First-principles data

Task: estimate the r²SCAN+rVV10 result for the reaction Ge (adatom) + Al (top layer) → Ge (top layer) + Al (adatom) (incorporation of an adatom) on unpassivated clean AlN(10-10) surface (lateral cell area of 1.23 nm²).
Answer: mean length of the Ge atom's bonds to the host (as an adatom) 2.37 Å and mean length of the Ge atom's bonds to the host (in the top layer) 2.23 Å

Task: estimate the r²SCAN+rVV10 result for a neutral Ge atom on Si's site in clean Si(111)-2×2 with adatoms (1.54 nm² cell).
Answer: mean length of the Ge atom's bonds to the host (in an adatom's place) 2.55 Å, mean length of the Ge atom's bonds to the host (in the top atomic layer (a site that bears an adatom)) 2.47 Å, mean length of the Ge atom's bonds to the host (in the top atomic layer (a threefold site)) 2.42 Å, mean length of the Ge atom's bonds to the host (in the second atomic layer) 2.44 Å, mean length of the Ge atom's bonds to the host (in the third atomic layer) 2.41 Å and mean length of the Ge atom's bonds to the host (in the sixth atomic layer) 2.39 Å

Task: estimate the r²SCAN+rVV10 result for a neutral Ge atom on Ga's site in unpassivated clean GaN(11-20) surface (lateral cell area of 1.14 nm²) (remark: the reference has a trapped carrier, so it depends on that one's depth).
Answer: mean length of the Ge atom's bonds to the host (in the top atomic layer) 1.89 Å, mean length of the Ge atom's bonds to the host (in the second atomic layer) 1.88 Å, mean length of the Ge atom's bonds to the host (in the third atomic layer) 1.88 Å, mean length of the Ge atom's bonds to the host (in the fourth atomic layer) 1.88 Å and mean length of the Ge atom's bonds to the host (in the fifth atomic layer) 1.88 Å